First-principles data

Within HSE06 on r2SCAN+rVV10 geometries, layered hexagonal (held flat) ZnO (clamped to the wurtzite phase's (0001) plane at +3% biaxial strain) (remark: this method missed its lab check) is found to have a calculated band gap of 2.86 eV.

an isolated pair of neutral P and Pt atoms (lowest electronic state found, the interaction energy over the bare nuclei's repulsion) was studied in scalar-relativistic r2SCAN (remark: not checked against measurements), where its screening function (0.6 Å apart) equals 0.0326, its screening function (0.7 Å apart) equals 0.0225, its screening function (0.8 Å apart) equals 0.0157 and its screening function (0.9 Å apart) equals 0.0108.

Within ωB97M(2)//PBE0-D3(BJ), the gas-phase reaction Ge(hmds)2 + HF → GeF(hmds) + SiMe3(NHSiMe3) (hmds: bis(trimethylsilyl)amido) (remark: not checked against measurements) is found to have a reaction enthalpy at 298 K of -86.5 kJ/mol.

MoCl5 adsorbed on a full inhibitor layer of aniline (bound by aniline + OH* → C6H6N* + H2O; 2.7 per nm²), less one molecule per cell, on amorphous TiO2 with 4.1 OH per nm² (1.46 nm² cell) was studied in rev-vdW-DF2//r2SCAN+rVV10 (remark: not checked against measurements; one patch of a glass that a learned potential made), where its molecular adsorption energy (negative if bound) equals -1.55 eV.

W substituting for Si at the (110) twin boundary in MnP-type NiSi (1.47 solute atoms per nm²) was studied in r2SCAN + Landauer transport (remark: this method missed its lab check on pure metals' clean boundaries; may not be converged), where its specific resistance added to the clean boundary's equals 0.39 fΩ m², its specific resistance equals 1.56 fΩ m², its mean electron reflection probability equals 48.6 % and its Landauer conductance per area equals 0.3109 ×10¹⁵ S/m².

Within r2SCAN+rVV10, one adsorbed Mo atom on an V(110) substrate (remark: this method missed its lab check on metal adatoms; the slab's magnetism may be an artefact) is found to have an adsorption energy from the free atom (negative if bound) of -4.571 eV.

Within r2SCAN+rVV10, polar Pca2₁ HfO$_{2}$ containing Ba on 3.12% of cation sites together with compensating O-site vacancies on 1.56% of O sites (σ = 0, single SQS configuration, Hf$_{31}$BaO$_{63}$) is found to have a density of 10.369 g/cm³ and an effective polar phonon frequency of 304 cm-1.

Within r2SCAN, a freestanding 0.21-nm-thick (0001)-oriented thin film of ruthenium metal [P6$_{3}$/mmc] (1-atom-thick layer) (remark: this method missed its lab check on elements' work functions; magnetic here, unlike the bulk, perhaps spuriously) is found to have a work function of 5.02 eV.

one aluminum atom incorporated on the niobium sublattice of NbSi$_{2}$ at 3.3 Å below the silicon-terminated (10$\bar{1}$2) face was studied in r2SCAN+rVV10 on rescaled rev-vdW-DF2 geometries (remark: the same calculation in rev-vdW-DF2 missed its lab check on pure metals), where its substitution energy (Al taken from solid Al, Nb returned to solid Nb) equals 2.83 eV and its segregation energy (from the like site 4.1 Å deep, negative if this site is favored) equals -0.47 eV.

Within r2SCAN+rVV10 on r2SCAN geometries, cleavage through a sheet of As on N sites in the (10-10) plane of AlN [P63mc] (wurtzite structure, 1.62 As per nm² or 1 per 4 primitive cells of the plane, neutral cell, cut between atomic planes 1.79 Å apart, with Al and N outermost on both sides) (remark: not checked against measurements; may depend on the slab's thickness) is found to have a change in the relaxed work of separation per As atom (its segregation energy from the crystal to the new surface, negative if it embrittles) of -3.89 eV, a relative change in the relaxed work of separation (from the pure crystal's) of -19.3 % and a relaxed work of separation (both faces together) of 4.23 J/m².

The reaction O-H* + WCl5 → O-WCl4* + HCl at a full inhibitor layer of bis(dimethylamino)dimethylsilane (bound by SiMe2(NMe2)2 + H* → SiC4H12N* + C2H7N; 2.1 per nm²), less one molecule per cell, on amorphous SiO$_{2}$ with 4.1 OH/nm² (slab cell with a surface area of 1.45 nm²) was studied in r2SCAN+rVV10 (remark: one patch of a glass that a learned potential made; the reference layer relaxed to a lower form; the slab has a lower form), where its Bader charge of the reacting O atom at the transition state equals -1.41 e, its Bader charge of the reacting H atom at the transition state equals 0.49 e, its Bader charge of the reacting W atom at the transition state equals 2.36 e and its Bader charge of the reacting Cl atom at the transition state equals -0.47 e.

the reaction Ni(CH2CHCH2)(Cp)* + H* → Ni(Cp)* + CH3CHCH2* on Si-terminated NiSi2(111) was studied in harmonic transition-state theory on r2SCAN+rVV10//rev-vdW-DF2 (remark: the same calculation in rev-vdW-DF2 missed its lab check on barriers; only an estimate, as no saddle converged), where its log10 of the forward rate constant in s⁻¹ (200 °C, per site at unit coverages) equals -2.9, its log10 of the forward rate constant in s⁻¹ (300 °C, per site at unit coverages) equals 0.0, its log10 of the forward rate constant in s⁻¹ (400 °C, per site at unit coverages) equals 2.0 and its log10 of the backward rate constant in s⁻¹ (300 °C, per site at unit coverages) equals -10.8.

aqueous Si-N bond scission in Si(NHSiH$_{3}$)$_{2}$F-NHSiH$_{3}$ (a cluster representing silicon nitride) by HF in the presence of H$_{3}$O⁺ (3 more waters included explicitly, 1 mol dm⁻³ etchant with its components already associated, proceeds associatively) was studied in ωB97M-V/C-PCM//B3LYP-D4 (remark: this method missed its lab check; ωB97M-V's Si-N barriers are far below those from measured etch rates), where its Gibbs energy barrier at 25 °C (largest rise from the reactants or any minimum reached first) equals 37.3 kJ/mol and its log10 of the Eyring rate per bond in s⁻¹ (25 °C, 1 mol/L of preassociated etchant) equals 6.3.

Within transition-state theory on HSE06-D3(BJ)//r2SCAN+rVV10, the reaction O-[C4H12NSi]* + Hf(NMe2)4 → O-Hf(NMe2)3* + [C4H12NSi]NMe2 (Hf(NMe2)4 = tetrakis(dimethylamido)hafnium) at a full inhibitor layer of bis(dimethylamino)dimethylsilane (bound by SiMe2(NMe2)2 + H* → SiC4H12N* + C2H7N; 1.8 per nm²), less one molecule per cell, on amorphous Al$_{2}$O$_{3}$ with 7.2 OH/nm² (in-plane cell area 1.11 nm², pressure of the gas 10 Pa) (remark: not checked against measurements; crowded by its periodic images; from a constrained structure, not a true saddle; one patch of a glass that a learned potential made; the slab has a lower form; with estimated vibrations) is found to have a log10 of the rate constant of the reaction from the adsorbed state in s⁻¹ (250 °C) of -3.8.

Within r2SCAN+rVV10, the reaction H* + H* → H2(g) (recombinative desorption) at the two atoms of one dimer (Ge-H and Ge-H) on otherwise clean Si(001)-2×1, with its top two layers of Ge (lateral cell area of 2.36 nm²) (remark: other bonds change too; the surface rearranged as it relaxed) is found to have a zero-point correction to the activation barrier of -0.11 eV and a zero-point correction to the reaction energy (to the separated products) of -0.14 eV.

H_i in low-density a-InGaZnO$_{4}$ (ρ = 5.24 g/cm³) (32 sampled electron trap sites, E$_{F}$ at the CBM) was studied in HSE06 (remark: a learned potential made the glass), where its share of sites whose stable charge is +1 equals 94 % and its share of sites whose stable charge is -1 equals 6 %.

Within DLPNO-CCSD(T)/CBS//B3LYP-D4 plus ωB97M-V/SMD solvation with no outer waters and a literature proton hydration energy, the deprotonation of [Cd(C$_{2}$H$_{3}$N$_{3}$)(H$_{2}$O)$_{5}$]²⁺ in water to give [Cd(C$_{2}$H$_{2}$N$_{3}$)(H$_{2}$O)$_{5}$]⁺ and H⁺ (ligand, in any protonation state: 1,2,4-triazole) (remark: the same calculation in ωB97M-V/SMD missed its lab check; the method's mean absolute error on like measurements is 4.4 log units) is found to have a pKa at 25 °C of 7.2.

an isolated system of one neutral barium atom and one neutral tantalum atom (lowest-energy state found, with respect to the isolated atoms) was studied in scalar-relativistic MP2 (remark: not checked against measurements; lacks spin-orbit coupling, which matters here), where its interaction energy (2.6 Å apart) equals -0.687 eV.

polar Pca2₁ Hf$_{0.5}$Zr$_{0.5}$O$_{2}$ containing Ga on 6.25% of cation sites together with compensating O-site vacancies on 1.56% of O sites ((111) film, +2% biaxial strain, Hf$_{15}$Zr$_{15}$Ga$_{2}$O$_{63}$ SQS cell, single domain, axis 1 = long axis, axis 3 ∥ P (fluorite reference)) was studied in PBEsol (remark: not checked against measurements; functionals disagree widely), where its piezoelectric constant e33 equals -1.39 C/m².

Within ωB97M-V//ωB97X-D3(BJ), gaseous MoCpH2⁻ (anion of: (cyclopentadienyl)dihydridomolybdenum) is found to have a ground-state spin multiplicity of 5.

Within ωB97M-V//PBE0-D3(BJ), the gas-phase reaction MoF4 + H2 → MoHF3 + HF (remark: not checked against measurements) is found to have a reaction enthalpy at 298 K of 62.6 kJ/mol, a Gibbs energy of reaction at 298 K and 1 bar of 56 kJ/mol, a Gibbs energy of reaction at 500 K and 1 bar of 51 kJ/mol and a Gibbs energy of reaction at 700 K and 1 bar of 45 kJ/mol.

Within transition-state theory on r2SCAN+rVV10 (no better than guessing on published processes), the initial uptake of tricarbonyl(trimethylenemethane)ruthenium after the inhibitor bis(dimethylamino)dimethylsilane (100 Pa; a layer with a one-molecule gap in each cell wherever it stays, which leaves Co(0001) and SiOCH with none) on bare Co(0001) vs. methylated a-SiO$_{2}$ as a SiOCH model (2.8 nm⁻² Si-CH$_{3}$, 1.4 nm⁻² OH) (10 Pa precursor partial pressure) (remark: this method missed its lab check on sticking probabilities; first steps on ideal surfaces, not a film's selectivity; one patch of a glass that a learned potential made; the limits are for a further step that takes 1 s or no time; the slab may have a lower form; this approach missed its lab check on selectivity; uptake on Co(0001) may be too high; uptake on SiOCH may be too low) is found to have a lower limit of log10 of the uptake rate on Co(0001) over that on SiOCH (250 °C) of 9.7, a lower limit of log10 of the uptake rate on Co(0001) over that on SiOCH (350 °C) of 8.9, a upper limit of log10 of the uptake rate on Co(0001) over that on SiOCH (250 °C) of 11.1 and a upper limit of log10 of the uptake rate on Co(0001) over that on SiOCH (350 °C) of 12.2.

Within HSE06 on r2SCAN geometries, a Ga atom (bonded to 4 O; 3.99 Å from the defect) at interstitial H (charge -1; as H on metal; nearest metals In at 1.8 Å, Ga at 2.7 Å, In at 2.9 Å, Ga at 3.3 Å and Ga at 3.7 Å) in amorphous In-Ga-Zn oxide (In:Ga:Zn = 2:2:1) (remark: such values missed their lab check; a learned potential made the glass; usually not the lowest form at this charge; includes a lasting rearrangement of the glass) is found to have a quadrupole coupling C_Q of ⁷¹Ga of 16.7 MHz.

An interstitial oxygen atom (O$_{i}$) in gallium(III) nitride (energetically preferred configuration in each charge state) was studied in DD-r2SCAN (remark: not checked against measurements), where its transition level above valence band (0/-2) equals 3.00 eV, its pressure coefficient of the transition level's height above the valence band (0/-2) equals 1 meV/GPa and its pressure coefficient of the transition level's depth below the conduction band (0/-2) equals 37 meV/GPa.

Within PBEsol, polar Pca2₁ ZrO$_{2}$ containing Er on 6.25% of cation sites together with compensating O-site vacancies on 1.56% of O sites (stress-free, single Zr$_{30}$Er$_{2}$O$_{63}$ special quasirandom structure, lowest-barrier path found without constraints for polarization reversal in 32 formula units) (remark: not checked against measurements) is found to have a switching barrier of 26.7 meV per formula unit.

Within r2SCAN + SOC, Ni$_{4}$Au$_{2}$Si$_{7}$ (nickel gold silicide) [C2/m] (r2SCAN-optimized geometry with lattice parameters b < c < a) is found to have a product ρλ of resistivity and mean free path (constant mean free path, from the conductivity's mean over directions) of 24.9 ×10⁻¹⁶ Ω m².

Within HSE06 on r2SCAN+rVV10 geometries, polar orthorhombic (Pca21) Hf0.5Zr0.5O2 with Yb on 6.25% of the cation sites and compensating vacancies on 1.56% of the O sites (stress-free, one quasi-random Hf15Zr15Yb2O63 cell, uniform polarization reversal with the polar and spacer layers swapping roles) (remark: not checked against measurements) is found to have a switching barrier of 47.3 meV per formula unit.

Within ωB97M-V without VV10//ωB97X-D3(BJ), gaseous MgCl(NH2) (name: amidochloromagnesium) is found to have a dipole moment of 2.16 D.

an O monomer on Cu(111) was studied in transition-state theory on r2SCAN+rVV10 (remark: this method missed its lab check on barriers), where its rate per path of hopping in the easiest direction (25 °C) equals 1.7e+06 s⁻¹, its rate per path of hopping in the easiest direction (100 °C) equals 3.8e+07 s⁻¹, its rate per path of hopping in the easiest direction (250 °C) equals 1.3e+09 s⁻¹ and its rate per path of hopping in the easiest direction (400 °C) equals 9.4e+09 s⁻¹.

Within LAK on r2SCAN geometries, a Zn atom (bonded to 4 O; 2.38 Å from the defect) at interstitial H (charge -1; as H on metal; nearest metals In at 2.0 Å, In at 2.0 Å, Zn at 2.4 Å, Zn at 2.8 Å and In at 3.6 Å) in amorphous In-Ga-Zn-O (In:Ga:Zn = 5:1:3) (remark: such values missed their lab check; a learned potential made the glass; usually not the lowest form at this charge) is found to have a quadrupole coupling C_Q of ⁶⁷Zn of 16.7 MHz.

Within r2SCAN, an O atom (bonded to 4 In; 3.20 Å from the defect) at an O vacancy holding one H (charge +1; as H on metal; the missing O was bonded to 3 In and 1 Zn; nearest metals Zn at 1.7 Å, In at 2.2 Å, In at 2.5 Å, In at 2.6 Å and In at 3.4 Å) in amorphous In-Ga-Zn-O (In:Ga:Zn = 3:1:2) (remark: such values missed their lab check; a learned potential made the glass; includes a lasting rearrangement of the glass) is found to have a quadrupole coupling C_Q of ¹⁷O of 1.74 MHz and a field-gradient asymmetry η of 0.89.

Within r2SCAN-D4/SMD//B3LYP-D4, Si–O bond rupture in Si(OH)$_{3}$-OH on reaction with NH$_{3}$ in aqueous medium (microsolvated by 3 extra waters, 1 mol/L etchant, associative route) (remark: this method missed its lab check; in ωB97M-V/SMD it lies below a neighboring minimum, so is no barrier from that side) is found to have a Gibbs energy of the second transition state relative to the separated reactants (2 H transfers, 25 °C) of 84.4 kJ/mol and a Gibbs energy of the third transition state relative to the separated reactants (Si-O breaks and H transfer, 25 °C) of 92.7 kJ/mol.